Computed values

MgO(001) with a CoAl(110) overlayer / r2SCAN+rVV10 / interlayer distance at the interface 2.62 Å
Bi(0001) on SnO2(100) (rutile structure) / r2SCAN+rVV10 / interlayer distance at the interface 2.31 Å
Cu(001) on TeO2(101) (paratellurite structure) / r2SCAN+rVV10 / interlayer distance at the interface 1.89 Å
MoO₂(100) with a Sr(111) overlayer / r2SCAN+rVV10 / interlayer distance at the interface 1.50 Å
polar orthorhombic hafnia-type HfO₂(110) with a Pt(001) overlayer / r2SCAN+rVV10 / interlayer distance at the interface 2.09 Å
Sr-terminated SrZrO₃(101) with an Os(0001) overlayer / r2SCAN+rVV10 / interlayer distance at the interface 2.44 Å
TaSi₂(112̄1) with a Ta(110) overlayer / r2SCAN+rVV10 / interlayer distance at the interface 1.93 Å
Rh(111) on WO3(010) (monoclinic tungsten trioxide structure) / r2SCAN+rVV10 / interlayer distance at the interface 1.86 Å
polar orthorhombic hafnia-type ZrO₂(110) with a Rh(001) overlayer / r2SCAN+rVV10 / interlayer distance at the interface 1.76 Å
CaF₂(110) with an Au(111) overlayer / r2SCAN+rVV10 / interlayer distance at the interface 2.86 Å
LaGaO₃(120) with a Re(0001) overlayer / r2SCAN+rVV10 (remark: the interface didn't stay intact) / interlayer distance at the interface 1.34 Å
Rh(001) on Ti2N(111) (anti-rutile structure) / r2SCAN+rVV10 / interlayer distance at the interface 1.97 Å